Calculated properties

[r²SCAN] CaCu2O4 (space group I41/a), (001) surface: surface energy per unit area = 1.45 J/m2
[r²SCAN] molybdenum phosphide (Mo3P) (space group I-42m), (110) facet: surface energy per unit area = 1.79 J/m2
[r²SCAN] zirconium rhodium silicide (ZrRh2Si2) (space group I4/mmm), (116) facet: surface energy per unit area = 1.96 J/m2
[r²SCAN] Zr3InC2 (space group P63/mmc), (20-21) surface: surface energy per unit area = 1.98 J/m2
[r²SCAN] TaNbO4 (space group I41/a), (101) surface (remark: perhaps lowered by a distortion): surface energy per unit area = 1.30 J/m2
[r²SCAN] Ni3Zn2SbO8 (space group C2/m), (02-21) facet: surface energy per unit area = 1.47 J/m2
[r²SCAN] hafnium nickel germanide (Hf3NiGe3) (space group C2/m), (113) facet, nonmagnetic calculation: surface energy per unit area = 1.64 J/m2
[r2SCAN+rVV10] intermetallic In4PbBi3 (space group I4/mcm), (211) facet: surface energy per unit area = 0.49 J/m2
[r2SCAN+rVV10] Pt17SiO36 (space group P-3m1), (0001) facet: surface energy per unit area = 0.26 J/m2
[r²SCAN] orthorhombic As2O5, (102) facet: surface energy per unit area = 0.85 J/m2
[r²SCAN] indium aluminum telluride (InAl3Te4) (space group P6_3mc), (11-20) facet: surface energy per unit area = 0.53 J/m2
[r²SCAN] zirconium nitride (Zr3N) (space group P6_322), (30-31) facet: surface energy per unit area = 2.08 J/m2
[r2SCAN+rVV10] Rb3S2H (space group P2_1/c), (021) facet (remark: perhaps lowered by a distortion): surface energy per unit area = 0.31 J/m2
[r²SCAN] magnesium niobium palladium antimonide (Mg8NbPd40Sb7) (space group I4/mmm), (112) facet: surface energy per unit area = 1.40 J/m2
[r²SCAN] P2-type CoNaO2, (10-10) facet, nonmagnetic calculation: surface energy per unit area = 1.40 J/m2
[r2SCAN+rVV10] platinum molybdenum oxide (Pt17MoO36) (space group P-3m1), (10-10) facet: surface energy per unit area = 1.78 J/m2